CCsNS (Pnma, orthorhombic), (100) slab, d_slab = 12.3 Å by LDA (remark: doubtful: it includes the strain energy of another functional's geometry) => specific surface energy 0.21 J m⁻²
ordered KBr₀.₅I₀.₅ (P4/mmm, tetragonal), (110) slab, d_slab = 14.8 Å by PET-OMAD-S+D3(BJ) (machine-learned potential) => specific surface energy 0.32 J m⁻²